First-principles data

crystal	space group	method	compression modulus [GPa]
MgY₂Ag	#225	PET-OMat-S (machine-learned potential)	50
SrGeSb₂O₈	#12	MACE-MPA-0 (machine-learned potential)	50
Nb₅Sn	#65	DFT (r2SCAN)	169
potassium lutetium sulfide (KLuS₂)	#166	DFT-PBEsol	49
Zn2Al2S2Se3	P-3m1	DFT (LDA)	54
Ag₈Pb	#139	EAM (force field)	85
Sc₂SSe₂	#160	r2SCAN+D3(BJ)	39
Pb₃HgSe₂Te₂	#166	GFN1-xTB (tight binding)	86